tetragonal RaHg₂F₈ (space group I422)
functional: DFT-r2SCAN
magnetic moment per atom: 0.0 μB per atom

orthorhombic MnPd₄Al (space group Cmmm)
functional: DFT-r2SCAN
magnetic moment per atom: 0.0 μB per atom

orthorhombic EuFeOSe (space group Cmc2₁)
functional: DFT-r2SCAN
magnetic moment per atom: 0.0 μB per atom

tetragonal Co₄PdPt₅ (space group P4/mmm)
functional: DFT-r2SCAN
magnetic moment per atom: 1.0 μB per atom

tetragonal V₄NiPt₅ (space group P4/mmm)
functional: DFT-r2SCAN
magnetic moment per atom: 0.1 μB per atom

AgNpH2Cl8 (space group P-1)
functional: r²SCAN+rVV10
magnetic moment per atom: 0.0 μB per atom

CsTlPu2Cl8 (space group P2/m)
functional: r²SCAN+rVV10
magnetic moment per atom: 0.0 μB per atom

monoclinic Cs₃CuCd₂Cl₉ (space group C2/m)
functional: r²SCAN+U+rVV10
magnetic moment per atom: 0.0 μB per atom